Computed values

compound & symmetry & system & functional & electron affinity [eV] \\
\hline
Rb2SiF6 & Fm-3m & (111) surface, ending in Rb over 3 F, from the bulk band edges & DFT-HSE06 & -0.31 \\
Cu$_2$ZrTe$_2$Se (40$\bar{1}$) surface & C2/m & outermost layer Te, subsurface Cu and Te, from the bulk band edges & DFT-HSE06 & 4.19 \\
cobalt antimony sulfide (CoSbS) & Pbca & (001) slab, outermost layer Sb, subsurface Co, from the bulk band edges & DFT-HSE06 & 4.22 \\
SrCaCo(PO4)2 & P-1 & (010) surface, ending in O over O (out of PO), half a plane of O, P (out of PO) and Co, from the bulk band edges & DFT-HSE06 & 2.65 \\